Calculated properties

Calculations on tetragonal Ta2Se5 in I4/mmm with DFT-PBE yield a density of 4.491 g/cm^3, an average nearest-neighbor distance ⟨d_NN⟩ of 2.453 angstrom, a lattice constant a of 6.845 angstrom, a cell parameter along the c axis of 11.95 angstrom and a mean Se-site bond distance (CN = 2) of 2.472 angstrom.